Simulation summary

1. CaIr3Ga2 in P6/mmm: r²SCAN atomic volume 17.2 A^3/atom